We ran r²SCAN+U+rVV10 on monoclinic K₂VI₄Br₂ (space group C2/m, monoclinic) and found that its m_e* at 7° from a is 2.2 m₀, its electron effective mass along b is 3.0 m₀ and its effective electron mass at 7° to the ab-plane normal is 3.2 m₀.
When Hf7ZrO16 (space group I-4m2) is calculated with r²SCAN shifted to the HSE06 gap, the refractive index at 589 nm (E ⊥ c) is 2.17 and the refractive index for 589 nm light polarised parallel to the c-axis is 2.08.
When YNiCuAl (space group R3m) is calculated with r2SCAN, the plasma energy ħω_p is 5.47 eV, the Fermi velocity v_F (rms) is 5.85 ×10⁵ m/s, the ρ_0 × λ is 10.5 ×10⁻¹⁶ Ω m², the plasma frequency along the direction where it is lowest is 4.21 eV, the maximum plasma frequency is 6.00 eV and the product of resistivity and electron mean free path along the most favourable axis is 9.04 ×10⁻¹⁶ Ω m².
We ran r2SCAN on NaClF5 (space group Cmcm) and found that its ΔH_f is -1.2 eV per atom.